Computed values

Formula & Symmetry & Case & Functional & Result \\
\hline
cadmium metaarsenate (CdAs$_2$O$_6$) & P-31m & - & HSE & calculated bandgap energy 4.2 eV \\
Sn$_3$PbO$_8$ & Pmn2$_1$ & - & r²SCAN+rVV10 & theoretical density 7.67 g cm⁻³; atomisation energy per atom 4.74 eV per atom \\
NaNO3 & Fdd2 & - & r²SCAN & calculated bandgap energy 3.9 eV \\
InLuBaBr$_6$ & P-31c & - & GGA-PBE & theoretical density 4.08 g cm⁻³; ΔE vs. competing phases 21 meV/atom; atomisation energy per atom 3.56 eV per atom \\
MoFe$_4$Ba$_3$O$_{12}$ & P1 & - & r²SCAN+U & site magnetic moment (max.) 3.66 μ_B; magnetization 0.00 T; E(lowest non-FM order) − E(FM) -314 meV per magnetic atom \\
KAgCuF4 & I-4m2 & - & r²SCAN+rVV10 & magnetic moment per atom 0.0 μB per atom \\
KVF3 & P63/mmc & - & r²SCAN+U & theoretical density 3.32 g cm⁻³; ΔE vs. competing phases 50 meV/atom \\
LuRbO$_2$ & R-3m & - & HSE & calculated bandgap energy 5.0 eV \\
Ta$_4$Si$_3$ & P6/mmm & - & r²SCAN & ΔE$_f$ -0.2 eV per atom \\
AlPd$_2$Mn$_2$ & I4/mmm & - & r²SCAN & theoretical density 8.01 g cm⁻³; ΔE vs. competing phases 8 meV/atom; atomisation energy per atom 4.23 eV per atom; DOS at the Fermi level 0.35 per eV per atom \\
thallium hexafluorogermanate (Tl$_2$GeF$_6$) & Fm-3m & gap: HSE06 & the Bethe-Salpeter equation (on r²SCAN's bands, from HSE06's gap) & first bright exciton energy (based on the HSE06 gap) 5.07 eV \\
Hf$_4$ScN$_5$ & C2/m & - & r²SCAN & cell volume per atom 12 Å³ per atom \\